r2SCAN+rVV10 run on ordered Ba0.2Ca0.8Te (#166) finished: magnetic moment = 0.00 μB/atom
HSE06+D3 run on Cs2Mg2AlSbTe3 (Cm) finished: ΔEf = -0.91 eV/atom